Simulation summary

DFT-HSE06 run on c-In2O3, Cr-on-In substitution, charge 0, spin 3/2, on the In site with 6 O at a mean 2.18 Å, about S6 symmetry, nucleus: O with 4 In at 2.13 to 2.22 Å, 4.09 Å from the atom with the most spin, mean of 6 alike finished: ¹⁷O A-tensor eigenvalue of smallest magnitude = -0.52 MHz, intermediate-magnitude principal value of the ¹⁷O hyperfine tensor = -0.76 MHz, ¹⁷O principal hyperfine coupling constant (largest in magnitude) = -1.23 MHz, A_iso^core(¹⁷O) = 0.12 MHz
DFT-HSE06 run on alpha-Al2O3 in R-3c, Cl–vacancy complex (Cl_O–V_O), charge 0, spin 1/2, about C1 symmetry, nucleus: O with 4 Al at 1.82 to 2.01 Å, 2.62 Å from the atom with the most spin finished: ¹⁷O A-tensor eigenvalue of smallest magnitude = -61.0 MHz, intermediate-magnitude principal value of the ¹⁷O hyperfine tensor = -61.3 MHz, ¹⁷O principal hyperfine coupling constant (largest in magnitude) = -83.8 MHz, A_iso^core(¹⁷O) = 5.05 MHz
DFT-HSE06 run on InGaZnO4 in P2/m, N–vacancy complex (N_O–V_Zn), Ga and Zn ordered in rows, charge -2, spin 1/2, on the O site with 2 Ga and 2 Zn at a mean 2.03 Å, about Cs symmetry, nucleus: O with 2 Ga at 1.81 to 1.97 Å and 1 Zn at 1.91 Å, 2.84 Å from the atom with the most spin, mean of 2 alike finished: ¹⁷O A-tensor eigenvalue of smallest magnitude = -6.45 MHz, intermediate-magnitude principal value of the ¹⁷O hyperfine tensor = -6.65 MHz, ¹⁷O principal hyperfine coupling constant (largest in magnitude) = -16.9 MHz, A_iso^core(¹⁷O) = 2.43 MHz
DFT-HSE06 run on low quartz (SiO2), P–O complex (P_Si–O_i), charge 0, spin 1/2, about C2 symmetry, nucleus: O with 1 P at 1.57 Å, part of the defect and with the most spin finished: ¹⁷O A-tensor eigenvalue of smallest magnitude = 87.4 MHz, intermediate-magnitude principal value of the ¹⁷O hyperfine tensor = 90.7 MHz, ¹⁷O principal hyperfine coupling constant (largest in magnitude) = -294 MHz, A_iso^core(¹⁷O) = 109 MHz
DFT-HSE06 run on m-HfO2, O-site vacancy, charge -1, spin 1/2, on the O site with 4 Hf at a mean 2.20 Å, about C1 symmetry, nucleus: O with 3 Hf at 2.02 to 2.10 Å, 2.08 Å from the atom with the most spin finished: ¹⁷O A-tensor eigenvalue of smallest magnitude = -0.49 MHz, intermediate-magnitude principal value of the ¹⁷O hyperfine tensor = -0.74 MHz, ¹⁷O principal hyperfine coupling constant (largest in magnitude) = -9.72 MHz, A_iso^core(¹⁷O) = 1.92 MHz
DFT-HSE06 run on beta-Ga2O3 in C2/m, Co on Ga's site, charge +1, spin 1/2, on the Ga site with 6 O at a mean 2.00 Å, about Cs symmetry, nucleus: O with 1 Co at 1.84 Å and 2 Ga at 1.88 Å, 1.84 Å from the atom with the most spin finished: ¹⁷O A-tensor eigenvalue of smallest magnitude = 4.08 MHz, intermediate-magnitude principal value of the ¹⁷O hyperfine tensor = 12.6 MHz, ¹⁷O principal hyperfine coupling constant (largest in magnitude) = -42.5 MHz, A_iso^core(¹⁷O) = 9.39 MHz
DFT-HSE06 run on ordered Hf0.5Zr0.5O2 in Pc, Fe-on-Hf substitution, polar orthorhombic phase, Hf and Zr in alternate (001) planes, charge +2, spin 2, about C1 symmetry, nucleus: O with 1 Fe at 1.87 Å, 1 Hf at 2.14 Å and 2 Zr at 2.16 to 2.35 Å, 1.87 Å from the atom with the most spin (remark: a lower, rearranged state exists; the ground state is unsure) finished: ¹⁷O A-tensor eigenvalue of smallest magnitude = -3.13 MHz, intermediate-magnitude principal value of the ¹⁷O hyperfine tensor = -4.87 MHz, ¹⁷O principal hyperfine coupling constant (largest in magnitude) = 7.30 MHz, A_iso^core(¹⁷O) = -2.31 MHz
DFT-HSE06 run on monoclinic ZrO2, Ti-on-Zr substitution, charge +1, spin 1/2, about C1 symmetry, nucleus: O with 1 Ti at 2.07 Å and 2 Zr at 2.26 to 2.30 Å, with the most spin (remark: a lower, rearranged state exists) finished: ¹⁷O A-tensor eigenvalue of smallest magnitude = 75.4 MHz, intermediate-magnitude principal value of the ¹⁷O hyperfine tensor = 77.0 MHz, ¹⁷O principal hyperfine coupling constant (largest in magnitude) = -296 MHz, A_iso^core(¹⁷O) = 107 MHz